a mean-field microkinetic model on optB88-vdW//rev-vdW-DF2 (worse than guessing on published processes) run on thermal ALD of TiSi2 on Si-terminated C54-TiSi2(111) from TiCl4, then Si2Cl6, then H2, doses: 10 Pa for 2 s then 100 Pa for 10 s then 100 Pa for 10 s, with 5 s purges (remark: this model missed its lab check; saturation is unsure, as dense layers rebuild the surface; no growth of TiSi2; that may be false, as this functional puts deposition too far uphill) finished: net growth per cycle (GPC) of Si at 200 °C = 0.00 atoms/nm², net growth per cycle (GPC) of Ti at 200 °C = 0.00 atoms/nm², net growth per cycle (GPC) of Si at 300 °C = -0.019 atoms/nm², net growth per cycle (GPC) of Ti at 300 °C = -0.0098 atoms/nm²
a mean-field microkinetic model on r2SCAN+rVV10//rev-vdW-DF2 (worse than guessing on published processes) run on thermally activated (plasma-free) ALD of TaSi2 on TaSi2(10-12) with Si termination, half-cycles in the order TaI5, SiH2I2, doses: 10 Pa for 2 s then 100 Pa for 10 s, with 5 s purges (remark: this model missed its lab check; growth from the precursor alone may be false; saturation is unsure, as dense layers rebuild the surface; etching; that may be false, as this functional puts deposition too far uphill; the amount may depend on the film's assumed reach) finished: net growth per cycle (GPC) of Si at 300 °C = -0.59 atoms/nm², net growth per cycle (GPC) of Ta at 300 °C = -0.30 atoms/nm², net growth per cycle (GPC) of Si at 400 °C = -10 atoms/nm², net growth per cycle (GPC) of Ta at 400 °C = -5.0 atoms/nm²
a mean-field microkinetic model on RPBE//rev-vdW-DF2 (worse than guessing on published processes) run on thermal ALD process for WSi2 with WCl6 as the first precursor and Si3H8 as the second reactant on Si-terminated tetragonal WSi2(112), doses: 10 Pa for 2 s then 100 Pa for 10 s, with 5 s purges (remark: this model missed its lab check; some by-products' volatility is assumed; saturation is unsure, as dense layers rebuild the surface; no growth of WSi2; that may be false, as this functional puts deposition too far uphill) finished: net growth per cycle (GPC) of Si at 200 °C = 0.00 atoms/nm², net growth per cycle (GPC) of W at 200 °C = 0.00 atoms/nm², net growth per cycle (GPC) of Si at 300 °C = -0.28 atoms/nm², net growth per cycle (GPC) of W at 300 °C = -0.14 atoms/nm²